Q: What does transition-state theory on r²SCAN+rVV10 give for the reaction [C2H3O2]* + HfCl4 → Cl* + [C2H3O2]HfCl3* at a full inhibitor layer of acetic acid (bound by AcOH → C2H3O2* + ½ H2; 6.7 per nm²), less one molecule per cell, on bare Cu(111) (1.48 nm² cell, gas at 10 Pa) (remark: not checked against measurements; a higher saddle may lie on the way; from a constrained structure, not a true saddle; with estimated vibrations)?
A: The Arrhenius activation energy of the reaction from the adsorbed state at 250 °C is 0.59 eV, the log10 of the pre-exponential factor for the reaction from the adsorbed state in s⁻¹ at 250 °C is 13.1, the log10 of the surface reaction rate constant relative to the adsorbed state, k in s⁻¹, T = 250 °C is 7.5, the base-10 logarithm of the reverse rate coefficient in s⁻¹ at 250 °C is 11.1 and the base-10 logarithm of the per-site forward rate in s⁻¹ at 250 °C, assuming no reverse reaction is 4.1.

Task: estimate the transition-state theory on r²SCAN+rVV10 result for the reaction O-H* + Hf(NO3)4 → O-Hf(NO3)3* + HNO3 at a full inhibitor layer of acetic acid (bound by AcOH + OH* → C2H3O2* + H2O; 3.4 per nm²) on amorphous SiO2 film surface with an areal OH density of 4.1/nm² (1.45 nm² cell, gas at 10 Pa) (remark: not checked against measurements; one patch of a glass that a learned potential made; the slab has a lower form; with estimated vibrations).
Answer: Arrhenius activation energy of the reaction from the adsorbed state at 250 °C 1.63 eV, log10 of the pre-exponential factor for the reaction from the adsorbed state in s⁻¹ at 250 °C 13.1, log10 of the surface reaction rate constant relative to the adsorbed state, k in s⁻¹, T = 250 °C -2.6, base-10 logarithm of the reverse rate coefficient in s⁻¹ at 250 °C 12.1 and log10 of the reactive sticking probability at 250 °C -8.7

Task: estimate the transition-state theory on rev-vdW-DF2//r²SCAN+rVV10 result for the reaction Ru(EtCp)2 → C14H17Ru* + H* (by C-H scission; Ru(EtCp)2 = bis(ethylcyclopentadienyl)ruthenium) at a full inhibitor layer of aniline (bound by aniline → C6H6N* + ½ H2; 3.4 per nm²) on bare WC(0001), ending in W (0.88 nm² cell, gas at 10 Pa) (remark: not checked against measurements; an unconfirmed saddle; crowded by its periodic images; other bonds change too; with estimated vibrations).
Answer: Arrhenius activation energy of the reaction from the adsorbed state at 250 °C 1.32 eV and log10 of the surface reaction rate constant relative to the adsorbed state, k in s⁻¹, T = 250 °C 0.7

Task: estimate the transition-state theory on r²SCAN+rVV10 result for the reaction O-H* + SiMe2(NMe2)2 → O-SiMe2(NMe2)* + HNMe2 (SiMe2(NMe2)2 = bis(dimethylamino)dimethylsilane) on amorphous Al2O3 film surface with an areal OH density of 7.2/nm² (1.11 nm² cell, gas at 10 Pa) (remark: this method missed its lab check on sticking probabilities; a higher saddle may lie on the way; one patch of a glass that a learned potential made; the slab has a lower form).
Answer: Arrhenius activation energy of the reaction from the adsorbed state at 250 °C 0.76 eV, log10 of the pre-exponential factor for the reaction from the adsorbed state in s⁻¹ at 250 °C 11.7, log10 of the surface reaction rate constant relative to the adsorbed state, k in s⁻¹, T = 250 °C 4.4, base-10 logarithm of the reverse rate coefficient in s⁻¹ at 250 °C 12.0 and log10 of the reactive sticking probability at 250 °C -4.5